Relaxed structures from a DFT study of Co substituting for Ru at the Σ5 (210)[001] symmetric tilt grain boundary in CsCl-type RuAl

They can include metastable forms and reference structures, such as a clean host or a free molecule. Learned potentials proposed many of the starting structures, and made any amorphous part.

A slab (Al102CoRu101, net moment 0.7 μB), relaxed in r2SCAN with the first 36 atoms held:
204
Lattice="8.9491 0 0 0 13.3405 0 0 0 34.93" pbc="T T F"
Al 1.495 3.651 14.6
Al 4.478 3.651 14.6
Al 7.461 3.651 14.6
Ru 0.003 8.196 14.879
Ru 2.986 8.196 14.879
Ru 5.969 8.196 14.879
Ru 0.003 1.522 14.97
Ru 2.986 1.522 14.97
Ru 5.969 1.522 14.97
Al 1.495 12.817 15.51
Al 4.478 12.817 15.51
Al 7.461 12.817 15.51
Ru 1.495 6.225 15.707
Ru 4.478 6.225 15.707
Ru 7.461 6.225 15.707
Ru 0.003 10.901 16.637
Ru 2.986 10.901 16.637
Ru 5.969 10.901 16.637
Al 1.495 8.833 16.731
Al 4.478 8.833 16.731
Al 7.461 8.833 16.731
Al 1.495 2.046 16.805
Al 4.478 2.046 16.805
Al 7.461 2.046 16.805
Ru 0.003 4.036 16.999
Ru 2.986 4.036 16.999
Ru 5.969 4.036 16.999
Al 1.495 5.83 18.106
Al 4.478 5.83 18.106
Al 7.461 5.83 18.106
Al 1.495 12.474 18.094
Al 4.478 12.474 18.094
Al 7.461 12.474 18.094
Ru 0.003 7.904 18.471
Ru 2.986 7.904 18.471
Ru 5.969 7.904 18.471
Al 1.494 0.699 6.54
Al 4.478 0.699 6.54
Al 7.461 0.699 6.54
Al 1.495 7.336 6.5
Al 4.478 7.336 6.501
Al 7.461 7.336 6.5
Ru 0.003 5.449 7.019
Ru 2.986 5.449 7.019
Ru 5.969 5.449 7.019
Ru 0.003 12.149 7.021
Ru 2.986 12.149 7.021
Ru 5.969 12.149 7.021
Al 1.495 3.527 7.737
Al 4.478 3.527 7.737
Al 7.461 3.527 7.737
Al 1.495 10.203 7.706
Al 4.478 10.203 7.706
Al 7.461 10.203 7.706
Ru 0.003 1.567 8.327
Ru 2.986 1.567 8.327
Ru 5.969 1.567 8.327
Ru 0.003 8.224 8.272
Ru 2.986 8.224 8.272
Ru 5.969 8.224 8.272
Al 1.495 6.177 9.001
Al 4.478 6.177 9.001
Al 7.461 6.177 9.001
Al 1.495 12.86 9.025
Al 4.478 12.86 9.025
Al 7.461 12.86 9.025
Ru 0.003 4.186 9.704
Ru 2.986 4.186 9.704
Ru 5.969 4.186 9.704
Ru 0.003 10.868 9.674
Ru 2.986 10.868 9.674
Ru 5.969 10.868 9.674
Al 1.495 8.878 10.322
Al 4.478 8.878 10.322
Al 7.461 8.878 10.322
Al 1.495 2.233 10.421
Al 4.478 2.233 10.421
Al 7.461 2.233 10.421
Ru 0.004 0.225 11
Ru 2.986 0.225 11
Ru 5.97 0.225 11
Ru 0.004 6.862 10.974
Ru 2.987 6.862 10.974
Ru 5.97 6.862 10.974
Al 1.495 4.878 11.65
Al 4.478 4.878 11.65
Al 7.461 4.878 11.65
Al 1.495 11.549 11.64
Al 4.478 11.549 11.64
Al 7.461 11.549 11.64
Ru 0.004 9.56 12.336
Ru 2.986 9.561 12.336
Ru 5.97 9.561 12.336
Ru 0.004 2.963 12.469
Ru 2.987 2.963 12.469
Ru 5.97 2.963 12.469
Al 1.495 7.555 12.891
Al 4.478 7.555 12.891
Al 7.461 7.555 12.891
Al 1.495 0.892 12.957
Al 4.478 0.892 12.957
Al 7.461 0.892 12.957
Ru 0.003 12.207 13.645
Ru 2.986 12.207 13.645
Ru 5.969 12.207 13.645
Ru 0.004 5.592 13.73
Ru 2.986 5.592 13.73
Ru 5.97 5.592 13.73
Al 1.495 10.282 14.361
Al 4.478 10.282 14.361
Al 7.461 10.282 14.361
Ru 0.003 1.187 18.533
Ru 2.986 1.187 18.533
Ru 5.969 1.188 18.533
Al 1.494 3.239 19.199
Al 4.478 3.239 19.199
Al 7.461 3.239 19.199
Al 1.496 9.866 19.25
Al 4.478 9.866 19.25
Al 7.46 9.866 19.249
Ru 0.004 5.19 19.944
Ru 2.986 5.189 19.944
Ru 5.97 5.189 19.944
Ru 0.004 11.815 19.918
Ru 2.986 11.815 19.919
Ru 5.97 11.816 19.919
Al 1.494 0.506 20.576
Al 4.478 0.506 20.577
Al 7.462 0.506 20.577
Al 1.494 7.211 20.562
Al 4.478 7.209 20.563
Al 7.462 7.211 20.562
Ru 0.003 2.505 21.191
Ru 2.986 2.506 21.192
Ru 5.969 2.506 21.192
Ru 0.004 9.174 21.221
Ru 2.987 9.171 21.225
Ru 5.969 9.171 21.224
Al 1.495 4.486 21.918
Al 4.478 4.489 21.916
Al 7.46 4.486 21.918
Al 1.493 11.145 21.949
Al 4.478 11.145 21.945
Al 7.463 11.145 21.949
Ru 0.004 6.516 22.573
Ru 2.986 6.516 22.572
Ru 5.971 6.516 22.572
Ru 0.004 13.149 22.567
Ru 2.985 13.148 22.564
Ru 5.971 13.148 22.564
Al 1.494 1.826 23.187
Al 4.478 1.825 23.185
Al 7.462 1.825 23.187
Al 1.497 8.502 23.213
Al 4.479 8.496 23.226
Al 7.46 8.503 23.212
Ru 0.003 3.818 23.891
Ru 2.989 3.821 23.892
Ru 5.967 3.82 23.891
Ru 2.987 10.453 23.94
Ru 5.969 10.454 23.941
Ru 0.003 10.458 23.955
Al 1.498 5.817 24.506
Al 4.479 5.83 24.512
Al 7.457 5.817 24.506
Al 1.494 12.467 24.57
Al 4.478 12.469 24.559
Al 7.461 12.467 24.571
Ru 0.004 1.122 25.179
Ru 2.988 1.123 25.174
Ru 5.968 1.123 25.174
Ru 0.003 7.793 25.326
Ru 2.977 7.793 25.356
Ru 5.981 7.795 25.354
Al 1.501 3.075 25.837
Al 4.479 3.084 25.843
Al 7.454 3.072 25.837
Al 4.478 9.85 25.924
Al 1.497 9.854 25.923
Al 7.458 9.855 25.924
Ru 0 5.122 26.498
Ru 2.978 5.146 26.504
Ru 5.98 5.145 26.503
Ru 2.993 11.897 26.641
Ru 5.963 11.9 26.645
Ru 0.004 11.892 26.696
Al 1.506 0.562 27.186
Al 4.475 0.559 27.183
Al 7.454 0.563 27.187
Ru 1.424 7.123 27.305
Ru 4.484 7.088 27.309
Ru 7.537 7.138 27.314
Ru 0.006 2.536 27.846
Ru 2.99 2.543 27.855
Ru 5.964 2.536 27.855
Co 0.012 9.123 27.875
Ru 2.965 9.092 27.894
Ru 5.982 9.102 27.893
Al 7.458 4.449 28.384
Al 1.495 4.462 28.386
Al 4.481 4.473 28.383
Al 1.532 11.035 28.406
Al 4.473 11.024 28.42
Al 7.43 11.029 28.406

A slab (Al102CoRu101, net moment 3.3 μB), relaxed in r2SCAN with the first 36 atoms held:
204
Lattice="8.9491 0 0 0 13.3405 0 0 0 34.93" pbc="T T F"
Al 1.495 3.651 14.6
Al 4.478 3.651 14.6
Al 7.461 3.651 14.6
Ru 0.003 8.196 14.879
Ru 2.986 8.196 14.879
Ru 5.969 8.196 14.879
Ru 0.003 1.522 14.97
Ru 2.986 1.522 14.97
Ru 5.969 1.522 14.97
Al 1.495 12.817 15.51
Al 4.478 12.817 15.51
Al 7.461 12.817 15.51
Ru 1.495 6.225 15.707
Ru 4.478 6.225 15.707
Ru 7.461 6.225 15.707
Ru 0.003 10.901 16.637
Ru 2.986 10.901 16.637
Ru 5.969 10.901 16.637
Al 1.495 8.833 16.731
Al 4.478 8.833 16.731
Al 7.461 8.833 16.731
Al 1.495 2.046 16.805
Al 4.478 2.046 16.805
Al 7.461 2.046 16.805
Ru 0.003 4.036 16.999
Ru 2.986 4.036 16.999
Ru 5.969 4.036 16.999
Al 1.495 5.83 18.106
Al 4.478 5.83 18.106
Al 7.461 5.83 18.106
Al 1.495 12.474 18.094
Al 4.478 12.474 18.094
Al 7.461 12.474 18.094
Ru 0.003 7.904 18.471
Ru 2.986 7.904 18.471
Ru 5.969 7.904 18.471
Al 1.49 0.697 6.537
Al 4.477 0.69 6.537
Al 7.465 0.697 6.538
Al 1.516 7.315 6.519
Al 4.478 7.329 6.498
Al 7.439 7.316 6.518
Ru 2.971 5.443 7.015
Ru 5.984 5.443 7.014
Ru 0.003 12.145 7.026
Ru 2.982 12.144 7.019
Ru 5.973 12.144 7.019
Co 0.002 5.483 7.175
Al 1.505 3.52 7.72
Al 4.478 3.521 7.744
Al 7.45 3.519 7.72
Al 1.492 10.196 7.706
Al 4.477 10.205 7.705
Al 7.463 10.196 7.706
Ru 0.003 1.558 8.328
Ru 2.984 1.562 8.324
Ru 5.97 1.562 8.325
Ru 0.003 8.195 8.251
Ru 2.991 8.228 8.277
Ru 5.964 8.229 8.277
Al 1.561 6.194 9.031
Al 4.477 6.166 8.995
Al 7.394 6.195 9.031
Al 1.496 12.856 9.026
Al 4.477 12.855 9.024
Al 7.459 12.856 9.026
Ru 0.003 4.211 9.646
Ru 2.983 4.176 9.705
Ru 5.971 4.177 9.705
Ru 0.003 10.865 9.677
Ru 2.984 10.866 9.676
Ru 5.971 10.866 9.676
Al 1.497 8.875 10.325
Al 4.478 8.881 10.326
Al 7.458 8.875 10.325
Al 1.487 2.234 10.414
Al 4.478 2.229 10.421
Al 7.468 2.234 10.413
Ru 0.003 0.222 11.004
Ru 2.986 0.226 10.998
Ru 5.97 0.226 10.998
Ru 0.003 6.856 10.953
Ru 2.999 6.861 10.989
Ru 5.957 6.861 10.989
Al 1.492 4.873 11.645
Al 7.464 4.873 11.645
Al 1.496 11.548 11.641
Al 4.478 11.549 11.64
Al 7.459 11.548 11.641
Al 4.478 4.865 11.653
Ru 0.004 9.562 12.336
Ru 2.986 9.56 12.339
Ru 5.97 9.56 12.34
Ru 0.004 2.955 12.465
Ru 2.982 2.958 12.469
Ru 5.974 2.958 12.469
Al 1.487 7.552 12.887
Al 4.478 7.559 12.905
Al 7.469 7.552 12.887
Al 1.495 0.888 12.957
Al 4.478 0.891 12.956
Al 7.46 0.888 12.957
Ru 0.003 12.205 13.645
Ru 2.987 12.206 13.645
Ru 5.969 12.206 13.645
Ru 0.003 5.588 13.73
Ru 2.985 5.591 13.73
Ru 5.971 5.591 13.73
Al 1.495 10.282 14.362
Al 4.478 10.283 14.363
Al 7.461 10.282 14.362
Ru 0.003 1.187 18.532
Ru 2.986 1.187 18.533
Ru 5.969 1.187 18.533
Al 1.495 3.24 19.198
Al 4.478 3.239 19.198
Al 7.461 3.239 19.197
Al 1.495 9.863 19.255
Al 4.478 9.864 19.253
Al 7.46 9.864 19.253
Ru 0.004 5.19 19.943
Ru 2.987 5.19 19.944
Ru 5.97 5.19 19.943
Ru 0.004 11.814 19.919
Ru 2.987 11.814 19.919
Ru 5.97 11.814 19.919
Al 1.495 0.504 20.577
Al 4.478 0.503 20.578
Al 7.461 0.504 20.577
Al 1.495 7.21 20.563
Al 4.478 7.21 20.562
Al 7.461 7.21 20.562
Ru 0.003 2.505 21.188
Ru 2.986 2.505 21.189
Ru 5.97 2.506 21.189
Ru 0.002 9.169 21.229
Ru 2.989 9.169 21.229
Ru 5.97 9.168 21.23
Al 1.495 4.488 21.914
Al 4.479 4.487 21.914
Al 7.461 4.487 21.914
Al 1.495 11.144 21.946
Al 4.479 11.144 21.946
Al 7.461 11.144 21.946
Ru 0.002 6.516 22.575
Ru 2.988 6.517 22.575
Ru 5.97 6.516 22.573
Ru 0.004 13.147 22.566
Ru 2.986 13.147 22.566
Ru 5.97 13.147 22.566
Al 1.495 1.826 23.182
Al 4.48 1.826 23.182
Al 7.46 1.826 23.181
Al 1.495 8.498 23.219
Al 4.483 8.495 23.231
Al 7.457 8.495 23.232
Ru 0.001 3.82 23.885
Ru 2.988 3.82 23.885
Ru 5.97 3.822 23.887
Ru 0.004 10.452 23.942
Ru 2.987 10.452 23.942
Ru 5.97 10.453 23.945
Al 1.495 5.827 24.502
Al 4.482 5.831 24.509
Al 7.457 5.831 24.51
Al 1.495 12.466 24.57
Al 4.479 12.463 24.569
Al 7.461 12.463 24.569
Ru 0.001 1.121 25.17
Ru 2.99 1.121 25.17
Ru 5.97 1.118 25.172
Ru 0.015 7.796 25.363
Ru 2.978 7.797 25.36
Ru 5.969 7.791 25.381
Al 1.495 3.06 25.828
Al 4.489 3.071 25.834
Al 7.452 3.072 25.835
Al 1.496 9.877 25.922
Al 4.478 9.862 25.925
Al 7.463 9.861 25.925
Ru 0.009 5.104 26.472
Ru 2.983 5.102 26.47
Ru 5.97 5.136 26.498
Ru 0.001 11.91 26.662
Ru 2.992 11.911 26.662
Ru 5.971 11.904 26.664
Al 1.496 0.568 27.179
Al 4.483 0.57 27.185
Al 7.459 0.569 27.185
Ru 1.502 7.079 27.325
Ru 4.415 7.084 27.334
Ru 7.519 7.085 27.335
Ru 0.005 2.545 27.849
Ru 2.987 2.545 27.848
Ru 5.971 2.547 27.859
Ru 0.023 9.133 27.89
Ru 2.972 9.136 27.892
Ru 5.969 9.091 27.879
Al 1.496 4.475 28.374
Al 4.473 4.477 28.38
Al 7.469 4.478 28.381
Al 4.486 11.04 28.427
Al 7.456 11.036 28.426
Al 1.496 11.073 28.433

A slab (Al102CoRu101, net moment 5 μB), relaxed in r2SCAN with the first 36 atoms held:
204
Lattice="8.9491 0 0 0 13.3405 0 0 0 34.93" pbc="T T F"
Al 1.495 3.651 14.6
Al 4.478 3.651 14.6
Al 7.461 3.651 14.6
Ru 0.003 8.196 14.879
Ru 2.986 8.196 14.879
Ru 5.969 8.196 14.879
Ru 0.003 1.522 14.97
Ru 2.986 1.522 14.97
Ru 5.969 1.522 14.97
Al 1.495 12.817 15.51
Al 4.478 12.817 15.51
Al 7.461 12.817 15.51
Ru 1.495 6.225 15.707
Ru 4.478 6.225 15.707
Ru 7.461 6.225 15.707
Ru 0.003 10.901 16.637
Ru 2.986 10.901 16.637
Ru 5.969 10.901 16.637
Al 1.495 8.833 16.731
Al 4.478 8.833 16.731
Al 7.461 8.833 16.731
Al 1.495 2.046 16.805
Al 4.478 2.046 16.805
Al 7.461 2.046 16.805
Ru 0.003 4.036 16.999
Ru 2.986 4.036 16.999
Ru 5.969 4.036 16.999
Al 1.495 5.83 18.106
Al 4.478 5.83 18.106
Al 7.461 5.83 18.106
Al 1.495 12.474 18.094
Al 4.478 12.474 18.094
Al 7.461 12.474 18.094
Ru 0.003 7.904 18.471
Ru 2.986 7.904 18.471
Ru 5.969 7.904 18.471
Al 1.495 0.699 6.539
Al 4.478 0.699 6.539
Al 7.461 0.699 6.539
Al 1.495 7.336 6.501
Al 4.478 7.336 6.501
Al 7.461 7.336 6.501
Ru 0.003 5.449 7.019
Ru 2.986 5.449 7.019
Ru 5.969 5.449 7.019
Ru 0.003 12.149 7.021
Ru 2.986 12.149 7.021
Ru 5.969 12.149 7.021
Al 1.495 3.527 7.737
Al 4.478 3.527 7.737
Al 7.461 3.527 7.737
Al 1.495 10.204 7.706
Al 4.478 10.204 7.706
Al 7.461 10.204 7.706
Ru 0.003 1.567 8.327
Ru 2.986 1.567 8.327
Ru 5.969 1.567 8.327
Ru 0.003 8.225 8.272
Ru 2.986 8.225 8.272
Ru 5.969 8.225 8.272
Al 1.495 6.178 9.001
Al 4.478 6.178 9.001
Al 7.461 6.178 9.001
Al 1.495 12.86 9.025
Al 4.478 12.86 9.025
Al 7.461 12.86 9.025
Ru 0.003 4.186 9.703
Ru 2.986 4.186 9.703
Ru 5.969 4.186 9.703
Ru 0.003 10.868 9.674
Ru 2.986 10.868 9.674
Ru 5.969 10.868 9.674
Al 1.495 8.878 10.322
Al 4.478 8.878 10.322
Al 7.461 8.878 10.322
Al 1.495 2.233 10.421
Al 4.478 2.233 10.421
Al 7.461 2.233 10.421
Ru 0.004 0.225 11
Ru 2.986 0.225 11
Ru 5.97 0.225 11
Ru 0.004 6.862 10.974
Ru 2.987 6.862 10.974
Ru 5.97 6.862 10.974
Al 1.495 4.878 11.65
Al 4.478 4.878 11.65
Al 7.461 4.878 11.65
Al 1.495 11.549 11.64
Al 4.478 11.549 11.64
Al 7.461 11.549 11.64
Ru 0.004 9.561 12.336
Ru 2.986 9.561 12.336
Ru 5.97 9.561 12.336
Ru 0.004 2.963 12.468
Ru 2.987 2.963 12.468
Ru 5.97 2.963 12.469
Al 1.495 7.555 12.891
Al 4.478 7.555 12.891
Al 7.461 7.555 12.891
Al 1.495 0.892 12.957
Al 4.478 0.892 12.957
Al 7.461 0.892 12.957
Ru 0.003 12.207 13.644
Ru 2.986 12.207 13.644
Ru 5.969 12.207 13.644
Ru 0.004 5.592 13.729
Ru 2.986 5.592 13.729
Ru 5.97 5.592 13.73
Al 1.495 10.282 14.361
Al 4.478 10.282 14.361
Al 7.461 10.282 14.361
Ru 0.004 1.188 18.534
Ru 2.986 1.189 18.535
Ru 5.969 1.188 18.534
Al 1.495 3.239 19.2
Al 4.479 3.239 19.2
Al 7.46 3.239 19.2
Al 1.495 9.867 19.245
Al 4.48 9.863 19.254
Al 7.459 9.863 19.254
Ru 0.003 5.188 19.945
Ru 2.987 5.188 19.945
Ru 5.97 5.19 19.948
Ru 0.003 11.815 19.915
Ru 2.987 11.815 19.915
Ru 5.97 11.816 19.916
Al 1.495 0.506 20.578
Al 4.478 0.506 20.576
Al 7.461 0.506 20.576
Al 1.495 7.207 20.56
Al 4.479 7.208 20.566
Al 7.461 7.208 20.566
Ru 0.002 2.507 21.195
Ru 2.988 2.507 21.195
Ru 5.97 2.506 21.195
Ru 0.008 9.17 21.222
Ru 2.982 9.169 21.222
Ru 5.97 9.166 21.228
Al 1.495 4.484 21.92
Al 4.477 4.487 21.924
Al 7.463 4.487 21.924
Al 4.479 11.146 21.936
Al 7.461 11.146 21.937
Al 1.495 11.151 21.936
Ru 0.009 6.511 22.573
Ru 2.982 6.511 22.573
Ru 5.97 6.518 22.588
Ru 0.001 13.151 22.564
Ru 2.989 13.151 22.564
Ru 5.97 13.15 22.565
Al 1.495 1.825 23.189
Al 4.475 1.829 23.191
Al 7.465 1.829 23.191
Al 1.495 8.498 23.232
Al 4.452 8.499 23.213
Al 7.487 8.5 23.213
Ru 0.012 3.819 23.9
Ru 2.978 3.82 23.9
Ru 5.97 3.82 23.9
Ru 5.97 10.447 23.929
Ru 0.005 10.469 23.927
Ru 2.986 10.469 23.927
Al 1.495 5.833 24.531
Al 4.462 5.814 24.513
Al 7.478 5.814 24.513
Al 1.495 12.464 24.563
Al 4.485 12.468 24.569
Al 7.455 12.469 24.568
Ru 0.01 1.112 25.18
Ru 2.982 1.113 25.179
Ru 5.97 1.131 25.176
Ru 3.015 7.795 25.349
Ru 5.971 7.805 25.308
Ru 8.926 7.794 25.349
Al 4.437 3.072 25.842
Al 7.503 3.072 25.842
Al 1.496 3.081 25.862
Al 1.496 9.837 25.892
Al 4.478 9.869 25.902
Al 7.463 9.869 25.902
Ru 5.97 5.057 26.479
Ru 0.01 5.175 26.552
Ru 2.981 5.175 26.551
Ru 0.011 11.883 26.654
Ru 2.981 11.883 26.653
Ru 5.971 11.886 26.656
Al 1.496 0.542 27.19
Al 4.482 0.537 27.173
Al 7.458 0.537 27.174
Co 1.496 7.107 27.268
Ru 4.613 7.082 27.278
Ru 7.328 7.082 27.278
Ru 5.97 2.521 27.836
Ru 3 2.492 27.871
Ru 8.941 2.493 27.872
Ru 3.025 9.045 27.855
Ru 8.916 9.045 27.855
Ru 5.971 9.152 27.903
Al 1.496 4.369 28.385
Al 4.478 4.433 28.385
Al 7.463 4.433 28.385
Al 1.496 10.961 28.398
Al 4.456 11.036 28.422
Al 7.485 11.036 28.422
